Task: estimate the MACE-MPA-0 (machine-learned potential) result for HfZr₂S₂Te₂Se₂ (space group #8) (remark: doubtful: it includes the strain energy of another functional's geometry).
Answer: ΔEf -1.25 eV atom⁻¹

Q: What does PBEsol give for HfRhAs (space group #189) (remark: without LO-TO splitting)?
A: The highest optical phonon frequency at Γ is 252 cm-1.

Task: estimate the AM05+U result for BaSrTiSnO₆ (space group #216) (remark: doubtful: the cell and its end members may not have kept one structure).
Answer: mixing energy relative to Ba₂TiSnO₆ and Sr₂TiSnO₆ in the Fm3̄m structure 3.700 meV atom⁻¹

Task: estimate the HSE06 result for a BaMgO₂(100) slab (space group #129) (11.8 Å thick film).
Answer: CBM depth below vacuum 1.02 eV

Task: estimate the SG4 result for a Sc₃NiZn₂(101) slab (space group #123) (12.3 Å thick film).
Answer: work function 3.16 eV

Q: What does MACE-MPA-0 (machine-learned potential) give for Ta3Ni4 (space group I4/mmm)?
A: The elastic constant C44 is 89.34 GPa, the ν_VRH is 0.314, the longitudinal acoustic velocity (polycrystalline average) is 4.508 km s⁻¹, the transverse acoustic velocity vT in polycrystalline form is 2.349 km s⁻¹ and the Debye temperature from elastic wave velocities is 324.5 K.

Task: estimate the HSE06 result for half-Heusler TiNiGe (space group F-43m).
Answer: calculated electronic band gap 0.86 eV

Q: What does r²SCAN give for neutral Auᵢ in tungsten diarsenide (space group #12) (36-site supercell)?
A: The near-Fermi-level density of states (DOS, window half-width ≈ 0.4 eV) is 0.350 states/eV per atom.

Task: estimate the HSE06 result for Au₂InSn (space group #160).
Answer: near-Fermi-level density of states (DOS, window half-width ≈ 0.2 eV) 0.330 states/eV per atom and Fermi-surface average of vF 11.83 10⁵ m/s

Q: What does rVV10 give for Sb_Sn (site 1 of 7) in CdSn₇O₈ (space group #99) (sublattice concentration 1/14)?
A: The near-Fermi-level density of states (DOS, window half-width ≈ 0.4 eV) is 0.122 states/eV per atom.

Q: What does r²SCAN give for Na₄AgCl₅ (space group #166) (remark: doubtful: it includes the strain energy of another functional's geometry)?
A: The ΔEf is -1.79 eV atom⁻¹.

Task: estimate the v2-sregTM result for In₃Bi₃SeS₇ (space group #8).
Answer: near-Fermi-level density of states (DOS, window half-width ≈ 0.4 eV) 0.240 states/eV per atom

Q: What does MS1 give for a Hg₂ZnSeTe₂(010) slab (space group #8) (4.4 Å thick film)?
A: The E_vac − E_VBM is 5.28 eV.

Task: estimate the LDA result for a Sc₂O(112̄0) slab (space group #164) (6.4 Å thick film).
Answer: calculated electronic band gap 0.00 eV

Q: What does HSE12 give for europium hydride bromide (space group #129)?
A: The calculated largest spacing between adjacent energy levels near the Fermi level is 2.845 eV, the calculated gap between the highest occupied and lowest unoccupied levels is 2.845 eV and the max. atomic spin moment ms is 6.841 μ_B.

Q: What does SevenNet-l3i5 (machine-learned potential) give for MnFeAl4 (space group P4/mmm)?
A: The isotropic shear modulus μ (Hill approximation) is 54.11 GPa, the aggregate Young's modulus Y (VRH) is 144.2 GPa, the elastic constant C11 is 174.4 GPa, the elastic constant C12 is 147.2 GPa, the elastic constant C13 is 114.0 GPa and the elastic constant C33 is 195.0 GPa.

Q: What does PBEsol give for Zr substituting for Tm in TmIr2 (space group Fd-3m) (1 in 8)?
A: The lattice parameter along the a axis is 7.444 Å, the average distance from the dopant site to its 16 nearest neighbors is 3.093 Å and the relative change in mean atomic volume is -0.582 %.

Task: estimate the LDA result for a slab model of the (0001) surface of Pt₃Au₂ (film thickness ~12 Å, {111}-oriented with respect to the parent cubic axes, Ni in place of the outermost Pt) (remark: doubtful).
Answer: net spin moment 0.25 μB per atom

Task: estimate the MACE-MPA-0 (machine-learned potential) result for LaRhNiSi2 (space group I-4m2).
Answer: cell volume per atom 17.2 Å³ per atom

Q: What does PBEsol give for Nb_Al in manganese aluminum (space group #221) (sublattice concentration 1/16) (remark: doubtful)?
A: The net spin magnetization integrated over the cell is 27.66 μ_B.

Task: estimate the r²SCAN result for Mn₂FeCo₅Ni₁₂ (space group #6).
Answer: calculated electronic band gap 0.00 eV

Task: estimate the r²SCAN result for Ag_Mg in Mg₄CuGa (space group #97) (sublattice concentration 1/16).
Answer: near-Fermi-level density of states (DOS, window half-width ≈ 0.4 eV) 0.339 states/eV per atom

Task: estimate the r²SCAN result for neutral V_Pd (12-fold site) in MgPd₇Sb₂As₂ (space group #12) (48-site supercell).
Answer: near-Fermi-level density of states (DOS, window half-width ≈ 0.4 eV) 0.430 states/eV per atom

Task: estimate the AM05 result for In_Mg in MgYCu (space group #57) (sublattice concentration 1/8).
Answer: near-Fermi-level density of states (DOS, window half-width ≈ 0.4 eV) 0.706 states/eV per atom